r2SCAN+D4 run on monoclinic Bi2TeSe5 [P2_1/m, no. 11] finished: net spin moment = 0.00 μ_B/atom
HSEsol run on tetragonal GaAlSb2 [P-4m2, no. 115] finished: net spin moment = 0.00 μ_B/atom
r²SCAN run on orthorhombic Ba4Tm6O13 [Iba2, no. 45] (remark: 4f moments left out) finished: net spin moment = 0.00 μ_B/atom
r²SCAN run on orthorhombic SmRuC2 [Cmcm, no. 63] (remark: 4f moments left out; the magnetic order is undecided) finished: net spin moment = 0.00 μ_B/atom
r2SCAN+rVV10 run on orthorhombic lithium gallium sulfide finished: net spin moment = 0.00 μ_B/atom
r2SCAN+rVV10 run on Sn5S4Cl2 [Pma2] finished: net spin moment = 0.00 μ_B/atom
HSE run on tetragonal Mg30CdZnO32 [P4/mmm, no. 123] finished: net spin moment = 0.00 μ_B/atom
HSE06+D3 run on rhombohedral Sm2H4Se [R-3m, no. 166] (remark: 4f moments left out) finished: net spin moment = 0.00 μ_B/atom
HSE06+D3 run on tetragonal NaLi3(NH2)4 [I-4, no. 82] finished: net spin moment = 0.00 μ_B/atom
r²SCAN run on monoclinic Sc5Pd2 [C2/c, no. 15] (remark: the magnetic order is undecided) finished: net spin moment = 0.21 μ_B/atom
r2SCAN+U run on orthorhombic BaY2CoO5 [Pnma, no. 62] finished: net spin moment = 0.00 μ_B/atom
r2SCAN+U run on zircon-type LuCrO4 finished: net spin moment = 0.17 μ_B/atom
r2SCAN+rVV10 run on rock-salt yttrium monosulfide finished: net spin moment = 0.00 μ_B/atom
r²SCAN run on orthorhombic MgTeO4 [Pbcn, no. 60] finished: net spin moment = 0.00 μ_B/atom
r²SCAN run on cubic ScRuZn2 [Fm-3m, no. 225] finished: net spin moment = 0.00 μ_B/atom
r2SCAN+rVV10 run on orthorhombic Mg3HgO4 [Pmn2_1, no. 31] finished: net spin moment = 0.00 μ_B/atom
r²SCAN run on monoclinic LaCoN3 [P2_1/c, no. 14] finished: net spin moment = 0.00 μ_B/atom
r2SCAN+rVV10 run on Ag2Ga2Te3Se [C2] finished: net spin moment = 0.00 μ_B/atom
r²SCAN run on Heusler GdCu2In finished: net spin moment = 0.00 μ_B/atom
r²SCAN run on orthorhombic V5Ge [Cmmm, no. 65] finished: net spin moment = 0.00 μ_B/atom
HSE06+D3 run on rhombohedral Sb2TeSe2 [R3m, no. 160] finished: net spin moment = 0.00 μ_B/atom
r²SCAN run on hexagonal Te2Se [P6_3mc, no. 186] finished: net spin moment = 0.00 μ_B/atom
r2SCAN+rVV10 run on rhombohedral Sr2TeBr2 [R-3m, no. 166] finished: net spin moment = 0.00 μ_B/atom
r²SCAN run on chalcopyrite zinc tin arsenide finished: net spin moment = 0.00 μ_B/atom
r²SCAN run on orthorhombic AgCd2AlSe4 [Pmn2_1, no. 31] finished: net spin moment = 0.00 μ_B/atom
r2SCAN+rVV10 run on tetragonal Ag2CdGeTe4 [I-4, no. 82] finished: net spin moment = 0.00 μ_B/atom
r2SCAN+rVV10 run on tetragonal Zn2GeTe4 [I-4, no. 82] finished: net spin moment = 0.00 μ_B/atom
r²SCAN run on tetragonal Ti3TcRh2 [P4/mmm, no. 123] finished: net spin moment = 0.00 μ_B/atom
r²SCAN run on hexagonal Ta3GaC2 [P6_3/mmc, no. 194] finished: net spin moment = 0.00 μ_B/atom
r2SCAN+rVV10 run on RbNaSnTe5 [I4/mcm] finished: net spin moment = 0.00 μ_B/atom
HSE run on orthorhombic AgGaSeS [I2_12_12_1, no. 24] finished: net spin moment = 0.00 μ_B/atom
r²SCAN run on LaYO2(O2) [Cm] finished: net spin moment = 0.00 μ_B/atom